DFT results

[r²SCAN shifted to the HSE06 gap] TaRhGe (F-43m, cubic): refractive index at long wavelengths = 4.03, electronic permittivity = 16.2, refractive index at 589 nm = 4.85, onset of direct absorption at 1 per μm = 2.25 eV, computed onset above band gap = 0.52 eV, onset of direct absorption at 10 per μm = 2.56 eV
[r²SCAN shifted to the HSE06 gap] TlIrF6 (R-3): refractive index at long wavelengths = 1.93, electronic permittivity = 3.73, refractive index at 589 nm = 1.31, birefringence at long wavelengths = 0.118, birefringence at 589 nm = 0.317, onset of direct absorption at 1 per μm = 1.70 eV
[r²SCAN shifted to the HSE06 gap] Y3PO3 (C2/m, monoclinic): refractive index at long wavelengths = 2.49, electronic permittivity = 6.20, refractive index at 589 nm = 2.78, birefringence at long wavelengths = 0.330, birefringence at 589 nm = 0.710, onset of direct absorption at 1 per μm = 2.34 eV
[r²SCAN shifted to the HSE06 gap] Na5Sm4Si4O16F (I-4): refractive index at long wavelengths = 1.70, electronic permittivity = 2.91, refractive index at 589 nm = 1.72, birefringence at long wavelengths = 0.009, birefringence at 589 nm = 0.009, Abbe number = 59
[r²SCAN+rVV10 shifted to the HSE06 gap] C14H10Cl3NO4 (C2): refractive index at long wavelengths = 1.78, electronic permittivity = 3.16, refractive index at 589 nm = 1.82, birefringence at long wavelengths = 0.352, birefringence at 589 nm = 0.400, Abbe number = 22
[r²SCAN+rVV10 shifted to the HSE06 gap] C4H6Cl2CuN2O2 (Pc, monoclinic): refractive index at long wavelengths = 1.79, electronic permittivity = 3.20, refractive index at 589 nm = 1.83, birefringence at long wavelengths = 0.194, birefringence at 589 nm = 0.222, Abbe number = 25
[r²SCAN+U shifted to the HSE06 gap] RbCeSn2Cl8 (C2/m): refractive index at long wavelengths = 1.70, electronic permittivity = 2.88, refractive index at 589 nm = 1.72, birefringence at long wavelengths = 0.048, birefringence at 589 nm = 0.054, Abbe number = 37
[r²SCAN shifted to the HSE06 gap] Tb3Au3Sb4 (I-43d, cubic) (remark: 4f levels left out): refractive index at long wavelengths = 4.60, electronic permittivity = 21.1, refractive index at 589 nm = 5.22, onset of direct absorption at 1 per μm = 1.25 eV, computed onset above band gap = 0.31 eV, onset of direct absorption at 10 per μm = 1.61 eV
[r²SCAN shifted to the HSE06 gap] K2Li2US4 (C2/m, monoclinic): refractive index at long wavelengths = 2.01, electronic permittivity = 4.05, refractive index at 589 nm = 2.09, birefringence at long wavelengths = 0.164, birefringence at 589 nm = 0.229, Abbe number = 15
[r²SCAN+U shifted to the HSE06 gap] Ba4CaCu2Fe4F28 (C2, monoclinic): refractive index at long wavelengths = 1.69, electronic permittivity = 2.85, refractive index at 589 nm = 1.32, birefringence at long wavelengths = 0.062, birefringence at 589 nm = 0.643, onset of direct absorption at 1 per μm = 2.02 eV
[r²SCAN+rVV10 shifted to the HSE06 gap] RbNaPuBr6 (P-31c, trigonal): refractive index at long wavelengths = 1.78, electronic permittivity = 3.16, refractive index at 589 nm = 1.86, birefringence at long wavelengths = 0.041, birefringence at 589 nm = 0.078, onset of direct absorption at 1 per μm = 2.33 eV
[r²SCAN+rVV10 shifted to the HSE06 gap] BiBrCl4 (C2/c): refractive index at long wavelengths = 2.05, electronic permittivity = 4.21, refractive index at 589 nm = 2.14, birefringence at long wavelengths = 0.484, birefringence at 589 nm = 0.576, Abbe number = 15